Simulation summary

r2SCAN run on fcc Rh(111) / ~10 Å melt-quenched Ti2ON / fcc Rh(111) junction, lowest total energy of 3 small trial structures, bottom layer first, close-packed directions parallel, both leads aligned with one another (remark: a learned potential made the glass) finished: average Bader charge of Ti atoms in the interlayer = 1.77 e, average Bader charge of N atoms in the interlayer = -1.66 e, average Bader charge of O atoms in the interlayer = -1.34 e
TASK on r²SCAN+rVV10 geometries run on 2H-WS2 (P63/mmc) substitutionally doped with fluorine to 3.7×10²⁰ cm⁻³ (1% of the sulfur sites), bulk layered crystal, periodic neutral dopants, undoped r2SCAN+rVV10 lattice, site symmetry m, no SOC (remark: not checked against measurements; another form is close in energy, and other methods may prefer it; other states lie between the host-like edges) finished: calculated change in the gap between the host-like VBM and CBM on doping = -0.016 eV
harmonic transition-state theory on RPBE//rev-vdW-DF2 run on reaction Si3H8* → SiH3SiH2* + SiH3* on Ni-terminated δ-Ni2Si(100) (axes b < a < c) precovered with 5.7 Cl per nm², slab cell with a surface area of 1.05 nm² (remark: the layer rearranges into a higher form than its reference, and a lower one may exist; an adsorbate has partly split; only an estimate, as no saddle converged) finished: 300 °C reverse rate constant per site at unit coverages, log10(k/s⁻¹) = -1.9
r²SCAN ΔSCF on r²SCAN+rVV10 geometries run on bare θ-TaN(0001), ending in Ta, surface Ta atom (bonded to H and 3 N, and to S of the adsorbate; level with the adsorbate-free surface's top heavy atom) beside reacted EtSH (split into C2H5 (on Ta), S (on Ta) and H (on Ta)), coverage 1.12 × 10¹⁴ cm⁻² (remark: its lab check passed, but had no case like this; the surface is metastable, as it has a lower form; other products may be lower) finished: Ta 4f7/2 chemical shift referenced to the substrate's own Ta 4f7/2 line = -0.64 eV, Ta 4f7/2 XPS shift due to initial-state effects, measured from the substrate's own peak = -0.25 eV, Ta 4f7/2 final-state shift vs. the substrate line = -0.39 eV
r²SCAN+rVV10//rev-vdW-DF2 run on CH3C(CH3)NH(ads) on NiAl(100) with Al termination (remark: the same calculation in rev-vdW-DF2 missed its lab check on binding energies) finished: G_ads (harmonic), 10 Pa, 200 °C = -1.27 eV, G_ads (harmonic), 10 Pa, 300 °C = -0.97 eV, G_ads (harmonic), 10 Pa, 400 °C = -0.68 eV
PBEsol on r²SCAN+rVV10 geometries run on short-circuited TiN(111)/ZrO2(001)/TiN(111) capacitor with a polar Pca2_1 film and Ti-terminated electrodes, 8 cation planes thick, rock-salt TiN strained to fit the film, abrupt single-domain model, polarization counted from cubic fluorite, with 1/2 O removed for each outermost cation at its top interface, polarized toward the top interface (remark: not checked against measurements; a band edge is near the Fermi level in r2SCAN+rVV10, so carriers may spill into the film; electrons in the film probably pin an interface's barrier; a band edge is near the Fermi level in r2SCAN+rVV10, so carriers may spill into the film in the reference capacitor; electrons in the film probably pin an interface's barrier in the reference capacitor) finished: change in the top electron barrier on going from the stoichiometric to the off-stoichiometric interface = -0.03 eV
collision-limit rate theory on PBE0-D3(BJ)//ωB97X-D3(BJ) run on the gas-phase protolysis In(NH2)2F + NH3 → In(NH2)3 + HF (remark: the same calculation in ωB97M-V missed its lab check on rates; no saddle was found, and the real rate may be far lower) finished: upper-bound log₁₀[k∞(100 °C)/(cm³ molec⁻¹ s⁻¹)] = -18.3, upper-bound log₁₀[k∞(200 °C)/(cm³ molec⁻¹ s⁻¹)] = -16.4, upper-bound log₁₀[k∞(300 °C)/(cm³ molec⁻¹ s⁻¹)] = -15.1, upper-bound log₁₀[k∞(400 °C)/(cm³ molec⁻¹ s⁻¹)] = -14.2
DD-PBE0 on HSE06 geometries run on alpha-Al2O3 (R-3c), Ca on Al's site next to Ga on Al's site, charge 0, spin 1/2, about C1 symmetry, nucleus: Ca with 6 O at 2.08 to 2.32 Å, part of the defect, 4.13 Å from the atom with the most spin (remark: the isotropic part lacks core polarization) finished: isotropic hyperfine coupling constant a_iso of ⁴³Ca = -9.02 MHz, anisotropic ⁴³Ca hyperfine constant b (A∥ = a + 2b) = -2.79 MHz
rev-vdW-DF2 run on IrCl(CO)3 adsorbed on the Ir(111) surface precovered with 5.8 × 10^14 CH3/cm², slab cell with a surface area of 1.03 nm² (remark: an adsorbed state may be short-lived) finished: nearest-neighbour distance from adsorbate Ir to surface Ir = 2.71 Å, d_min(C–Ir), adsorbate C to surface Ir = 1.98 Å, d_min(Cl–Ir), adsorbate Cl to surface Ir = 2.37 Å, longest Ir–C bond in the adsorbed species = 2.06 Å, longest C–O bond in the adsorbed species = 1.19 Å, adsorbate Ir–Cl bond length = 2.59 Å
TASK run on H interstitial near the interfaces of HfO2 on SiO2 on Si(001), in amorphous SiO2, 1.4 Å from interface 1 (SiO2 on the top Si(001) surface), bonded to 2 Si for q = +1 and 1 Si for q = -1 (remark: one site in one model; its rebonding leaves an atom further out short of a bond; its depth differs with its charge; the same calculation in HSE06 missed its lab check) finished: U_eff = E(q+1) + E(q−1) − 2E(q) at q = 0 = 0.53 eV
HSE06-D3//r²SCAN+rVV10 run on HfCp(NMe2)3 adsorbed on bare wurtzite ZnO(10-10), molecular adsorption, coverage 0.54 nm⁻² (remark: not checked against measurements; partly dissociated, with a bond stretched by over 18%) finished: Ead (negative values indicate attraction to the surface) = -3.04 eV
r²SCAN+rVV10 run on OH/H-terminated Si(100)-(2×1) (one of each per dimer, all OH on the same side of the dimer row), surface O atom (bonded to Si, and to Si of the adsorbate; level with the adsorbate-free surface's top heavy atom) beside the adsorbed product of the step O-H* + SiH2(NEt2)2 → O-SiH2(NEt2)* + HNEt2, coverage 0.85 × 10¹⁴ cm⁻² (remark: the surface is metastable, as it has a lower form; the product may have lower forms) finished: bond length d(O-Si) = 1.66 Å, length of the O-Si bond to the adsorbed species = 1.63 Å
HSE06 ΔSCF on r²SCAN+rVV10 geometries run on bare m-HfO2(001) surface, surface Hf atom (bonded to 4 O, and to Cl of the adsorbate; 0.8 Å below the adsorbate-free surface's top heavy atom) beside intact adsorbed AlMe2Cl, coverage 0.95 × 10¹⁴ cm⁻² (remark: its lab check passed, but had no case like this; the surface is metastable, as it has a lower form; a bond of the surface opens; less sure for a transition metal in a compound) finished: Hf 4f7/2 chemical shift referenced to the substrate's own Hf 4f7/2 line = 0.04 eV
ωB97M-V//PBE0-D3(BJ) run on gas-phase reaction Zn(acac)2(NMe3) → Zn(acac)2 + NMe3, acac: acetylacetonato (remark: not checked against measurements) finished: Gibbs free energy of reaction at 298 K and 1 bar = 8 kJ mol⁻¹, Gibbs free energy of reaction at 500 K and 1 bar = -25 kJ mol⁻¹
LAK on r²SCAN+rVV10 geometries run on N-doped HfS2 (P3̅m1), 1.04% N_S, 3.1×10²⁰ cm⁻³, layered bulk, neutral dopants in a periodic supercell, undoped r2SCAN+rVV10 lattice parameters, without SOC (remark: the same calculation in HSE06 missed its lab check) finished: calculated change in the gap between the host-like VBM and CBM on doping = 0.018 eV
RPBE ΔSCF on r²SCAN+rVV10 geometries run on clean Ta(110), P atom (bonded to 4 Ta of the surface) of reacted PH3 (split into P (on Ta) and 3 × H (on Ta)), coverage 0.81 × 10¹⁴ cm⁻² (remark: not checked against measurements; other products may be lower) finished: shift in P 2p3/2 core ionisation energy (binding energy plus adsorbate-free surface work function) relative to phosphorus attached to 3 H in PH3 gas = -4.69 eV